| Crystal | Space group | System | Theory | Remark | top zone-centre optical mode [cm^-1] |
|---|---|---|---|---|---|
| ordered HgS0.25Se0.75 | No. 160 | in the unit cell of Cd4SSe3 | DFT (PBEsol) | without LO-TO splitting | 255 |
| Cr3Co intermetallic | No. 47 | - | MEAM (force field) | without LO-TO splitting | 245 |
| lead zinc sulfide Pb5ZnS6 | No. 164 | - | SevenNet-l3i5 (machine-learned potential) | without LO-TO splitting | 243 |
| Co2Ru2YLaB4 | No. 21 | +1.5% [100] uniaxial strain | CHGNet 0.3.0 (machine-learned potential) | without LO-TO splitting | 533 |
| yttrium copper germanide Y2CuGe | No. 38 | - | PET-OMAD-S (machine-learned potential) | without LO-TO splitting | 204 |
| molybdenum monoboride | No. 141 | under biaxial strain of +1.6% in the (100) plane, other dimensions fixed | HSE06 hybrid DFT | without LO-TO splitting | 671 |
| CsB2NbO6 | No. 166 | - | N12 | without LO-TO splitting | 1239 |
| SrMgCu2Zn2 | P-3m1 | on the lattice of SrMgAu2Zn2 | HSE06 hybrid DFT | without LO-TO splitting | 212 |
| Sn3Pb3Se2Te4 | No. 12 | - | DFT (PBEsol) | without LO-TO splitting | 121 |
| beta-ZrBaP2O8 | - | - | r2SCAN meta-GGA | without LO-TO splitting | 1207 |
| Zr2InSn intermetallic | No. 123 | - | HSE06 hybrid DFT | without LO-TO splitting | 200 |
| ordered Ga0.2Al0.8P | No. 160 | - | DFT (PBEsol) | without LO-TO splitting | 470 |
| CaCu2SiS4 | I-42m | - | HSEsol | without LO-TO splitting | 536 |
| anti-ThCr2Si2-type BiLa2O2 | - | +2.25% shear, axes [001] and [100] | PET-OMAD-S (machine-learned potential) | without LO-TO splitting | 447 |
| rubidium lutetium bismuth sulfide Rb2LuBiS4 | No. 10 | at 4 GPa | DFT (PBEsol) | without LO-TO splitting | 282 |
| titanium osmium phosphide Ti2Os3P2 | No. 160 | - | DFT (PBEsol) | without LO-TO splitting | 332 |
| BaSrGe | F-43m | - | PET-MAD-S 1.6+D3(BJ) (machine-learned potential) | without LO-TO splitting | 128 |
| Mg3SSeTe | Imm2 | - | DFT (PBEsol) | without LO-TO splitting | 327 |
| gallium aluminum phosphide GaAl2P3 | No. 36 | - | DFT (PBEsol) | without LO-TO splitting | 441 |
| Sn2MgS2Se | No. 71 | - | PET-OMat-S (machine-learned potential) | without LO-TO splitting | 208 |
| Mo2HfCN2 | No. 107 | - | MACE-MPA-0 (machine-learned potential) | without LO-TO splitting | 572 |
| lanthanum indium silicide La2InSi | No. 123 | - | DFT (PBEsol) | without LO-TO splitting | 236 |
| Mg3HgSTe3 | No. 156 | - | r2SCAN meta-GGA | without LO-TO splitting | 361 |
| cesium cadmium yttrium fluoride CsCdYF6 | No. 149 | - | BEEF-vdW | without LO-TO splitting | 426 |